First-principles data

1. PbHgSTe [P4/mmm]: r2SCAN+SOC density of states within about 0.2 eV of the Fermi level 0.356 states/eV per atom
2. CoAl4 [C2/m], at 10 GPa: DFT (LDA) density of states within about 0.2 eV of the Fermi level 0.402 states/eV per atom
3. AuAg3In [R3m], +1.5% biaxial strain in the (0001) plane: DFT (LDA) density of states within about 0.2 eV of the Fermi level 0.289 states/eV per atom
4. BaSrNb2O6 [P4/mmm]: DFT (r2SCAN) density of states within about 0.2 eV of the Fermi level 0.256 states/eV per atom
5. Pt3CuSe4, sheet: DFT (PBE) density of states within about 0.2 eV of the Fermi level 0.568 states/eV per atom
6. NbTiS4, sheet: DFT (PBE) density of states within about 0.2 eV of the Fermi level 0.466 states/eV per atom, spin polarisation near the Fermi level 57.10 %, largest spin moment on one atom 0.320 μB
7. Ni3Cu3Sn2 [Pm], -1.5% biaxial strain in the (001) plane: DFT (LDA) density of states within about 0.2 eV of the Fermi level 0.456 states/eV per atom, energy relative to the unstrained cell 4.078 meV/atom, mean in-plane stress, positive in tension -3.431 GPa
8. SnSiS [P4/nmm]: DFT (r2SCAN) density of states within about 0.2 eV of the Fermi level 0.245 states/eV per atom
9. WMo2 [Fmmm], +2% uniaxial strain along [001]: DFT (r2SCAN) density of states within about 0.2 eV of the Fermi level 0.488 states/eV per atom, mean Fermi velocity 8.243 10⁵ m/s
10. HfNbSi4 [Amm2]: DFT (PBE) density of states within about 0.2 eV of the Fermi level 0.466 states/eV per atom
11. Cr4GaAlC2 [P-6m2], +1% biaxial strain in the (0001) plane: rSCAN density of states within about 0.2 eV of the Fermi level 0.778 states/eV per atom
12. Ta2B [I4/mcm]: revTPSS density of states within about 0.2 eV of the Fermi level 0.460 states/eV per atom
13. Au4InBi [P-6m2]: WC density of states within about 0.2 eV of the Fermi level 0.388 states/eV per atom
14. ReIrCu2N6 [R-3], at 16 GPa: DFT (LDA) density of states within about 0.2 eV of the Fermi level 0.552 states/eV per atom
15. TaNbVN3 [P3m1], +3% uniaxial strain along [0001], other dimensions held: revPBE (remark: doubtful) density of states within about 0.2 eV of the Fermi level 0.089 states/eV per atom
16. FePSe3 [R-3], -1.2% biaxial strain in the (0001) plane: PBE+D3(BJ) (remark: doubtful) density of states within about 0.2 eV of the Fermi level 0.458 states/eV per atom, energy relative to the unstrained cell 2.040 meV/atom, mean in-plane stress, positive in tension -1.807 GPa